Formula & Space group & System & Method & Remark & Result \\
\hline
tetragonal ordered Sn₀.₂₅Ge₀.₇₅ & P-4m2 & (100) plane strained biaxially by +1% & GGA-PBE & - & lattice constant c 6.072 Å; density 5.112 g/cm³; mean distance to the nearest neighbour 2.577 Å; shortest distance from Sn to its first shell of neighbours 2.667 Å; longest distance from Sn to its first shell of neighbours 2.675 Å; strain normal to the (100) plane -0.497 % \\
hexagonal LiAgLa & P-6m2 & - & r²SCAN & doubtful: it includes the strain energy of another functional's geometry & formation energy -0.13 eV per atom \\